Simulation summary

crystal & symmetry & case & functional & electron affinity (EA) [eV] \\
\hline
titanium orthosilicate (TiSiO$_4$) & Cmmm & (100) surface, 9.4 Å film & LDA & 7.19 \\